At the r²SCAN shifted to the HSE06 gap level, K4WO5 in P-1, no. 2 shows a photon energy hν at the 1 per micron onset of direct absorption of 5.19 eV, a calculated absorption onset energy minus bandgap of 0.25 eV, a photon energy hν at the 10 per micron onset of direct absorption of 5.42 eV, an absorption coefficient at 589 nm from direct transitions of 0.00 per μm and a maximum theoretical PV efficiency for a 0.5-micrometer-thick absorber (direct absorption only) of 0.0 %.
According to r²SCAN+U shifted to the HSE06 gap, Cu2Fe3Sb(PO4)6 in P1 has a photon energy hν at the 1 per micron onset of direct absorption of 3.04 eV, a calculated absorption onset energy minus bandgap of 0.17 eV, a photon energy hν at the 10 per micron onset of direct absorption of 3.95 eV, an absorption coefficient at 589 nm from direct transitions of 0.00 per μm and a maximum theoretical PV efficiency for a 0.5-micrometer-thick absorber (direct absorption only) of 3.8 %.
According to r²SCAN+rVV10 shifted to the HSE06 gap, C15H21Br3 in R3 has a photon energy hν at the 1 per micron onset of direct absorption of 4.52 eV, a calculated absorption onset energy minus bandgap of 0.04 eV, a photon energy hν at the 10 per micron onset of direct absorption of 4.53 eV, an absorption coefficient at 589 nm from direct transitions of 0.00 per μm and a maximum theoretical PV efficiency for a 0.5-micrometer-thick absorber (direct absorption only) of 0.0 %.
According to r²SCAN shifted to the HSE06 gap, Na3Li2NpO6 in C2/m, no. 12 has a photon energy hν at the 1 per micron onset of direct absorption of 3.22 eV, a calculated absorption onset energy minus bandgap of 0.07 eV, a photon energy hν at the 10 per micron onset of direct absorption of 4.28 eV, an absorption coefficient at 589 nm from direct transitions of 0.00 per μm and a maximum theoretical PV efficiency for a 0.5-micrometer-thick absorber (direct absorption only) of 2.3 %.